Computed values

| Crystal | Case | Theory | Remark | Stable charge across the gap of amorphous InGaZnO4 [e] |
|---|---|---|---|---|
| H_i near the a-Al₂O₃/a-InGaZnO₄ interface | 5.2 Å into the amorphous Al2O3 from interface 2, bonded to 1 O at charge +1, bonded to 3 Al at charge -1 | TASK | one site in one model; shallow levels aren't counted | 1 |
| near-interface Si_Ga in an a-SiO₂/a-InGaZnO₄ stack | 2.5 Å into the amorphous InGaZnO4 from interface 1 | TASK | one site in one model; shallow levels aren't counted | 1 |
| O vacancy in the vicinity of the a-InGaZnO₄/a-HfO₂ interface | 2.0 Å into the amorphous InGaZnO4 from interface 2, at a site bonded to 2 Ga + 1 In + 1 Zn | HSE06 | one site in one model; shallow levels aren't counted; a nearby site is lower; a lower state of another sort isn't counted; a lower structure may be missing | 2 |